We ran r2SCAN on Sr2AlO4 in No. 139 and found that its total magnetic moment per atom is 0.1 μB per atom. We ran PBEsol on a (11-20) slab of Pd12Te in No. 148 and found that its surface energy γ is 1.6 J m⁻². We ran r2SCAN on MoFe2B4 in No. 71 and found that its calculated density is 7.12 g/cm³, its energy relative to the most stable decomposition products is 30 meV/atom, its cohesive energy is 5.97 eV atom⁻¹ and its density of states at the Fermi energy is 0.31 per eV per atom. When Ga2GeSe in I-42d (temperature: 300, mass of: Ga, mass: 300.0) is calculated with Boltzmann equation in r²SCAN, with Ga's mass set to 300, the directionally averaged κ_L at 300 K from the r2SCAN phonon BTE with one element's mass altered is 7.49 W/m·K, the largest principal value of the r2SCAN BTE lattice thermal conductivity tensor at 300 K with the mass of one element artificially altered is 7.64 W/m·K, the lattice thermal conductivity along the least conductive direction at 300 K (BTE, r2SCAN, one element's atomic mass modified) is 7.19 W/m·K, the lattice thermal conductivity anisotropy κ_max/κ_min at 300 K with one element's mass changed (BTE, r2SCAN) is 1.06, the direction-averaged κ_L at 300 K without isotope scattering (r2SCAN phonon BTE, modified atomic mass for one element) is 7.77 W/m·K and the mean relative phonon linewidth at 300 K (BTE, r2SCAN, one element's mass changed) is 0.63 %. We ran phonons at Γ and the response to a field (r²SCAN+rVV10) on AsS2 in No. 4 and found that its AMSET input static dielectric constant ε_0 is 10.3 and its effective polar phonon energy is 26 meV. When geikielite (magnesium titanate) in No. 148 is calculated with HSE06, the E_f is -3.1 eV atom⁻¹. Experimentally, it has a formation enthalpy of -1573 kJ/mol (geikielite, rhombohedral, 298 K). We ran r2SCAN on a (101) slab of ScZr4N4 in No. 12 and found that its workfunction is 2.9 eV. When MnPt5P in No. 123 is calculated with r2SCAN, the G is 78 GPa and the Young modulus is 210 GPa. When Na3InO3 in P21/c is calculated with r2SCAN, the G is 24 GPa and the Young modulus is 62 GPa. We ran the bands' velocities (r²SCAN, with PBEsol's spin-orbit correction) on Ta5Rh in C2/m and found that its unscreened free-carrier plasma energy (r2SCAN meta-GGA, any SOC correction included) is 5.35 eV. We ran HSE06 on ScV2O6 in No. 4 (temperature: 300) (remark: without scattering by spins) and found that its lattice thermal conductivity along the most conductive direction at 300 K from the Boltzmann transport equation with HSE06 is 4.06 W/m·K, its mean phonon thermal conductivity κ_ph at 300 K for isotopically pure material (Boltzmann transport, HSE06) is 3.19 W/m·K, its lattice thermal conductivity along the a axis at 300 K from the Boltzmann transport equation with HSE06 is 2.60 W/m·K, its lattice thermal conductivity along the b axis at 300 K from the Boltzmann transport equation with HSE06 is 2.93 W/m·K and its κ_L along c at 300 K (HSE06, phonon BTE) is 4.05 W/m·K. We ran r2SCAN on Cu3AlSe4 in No. 121 and found that its E_f is -0.5 eV atom⁻¹.